First-principles data

## gallium(III) nitride (GaN), Cd substitutional on Ga complexed with a Fe substitutional on Ga, charge -1, spin 5/2, about Cs symmetry, nucleus: Ga with 4 N at 1.94 to 1.95 Å, 3.17 Å from the atom with the most spin, mean of 2 alike, the higher in isotropic coupling's size of 2 such
PBEsol on HSE06 geometries results
quadrupole coupling eQVzz/h of ⁶⁹Ga: 1.75 MHz
net spin on the atom (in its Voronoi cell): 0.012 electrons